DFT results

HSE predicts that BaCa₂Pb₃S₆ in C2/m, #12 (remark: doubtful: it includes the strain energy of another functional's geometry) has a mixing energy relative to CaPbS₂ and BaPbS₂ in the R3̄m structure of 12.51 meV/atom.